- rutile SnO$_{2}$ [P4$_{2}$/mnm, tetragonal], point defect Au$_\text{Sn}$, charge 0, spin 1/2, about C2h symmetry, nucleus: Sn with 6 O at 2.05 to 2.07 Å, 5.73 Å from the atom with the most spin, mean of 4 alike: HSE06 (remark: the isotropic part lacks core polarization) isotropic ¹¹⁹Sn hyperfine coupling a 6.85 MHz, axial ¹¹⁹Sn hyperfine coupling b (A∥ = a + 2b) 0.21 MHz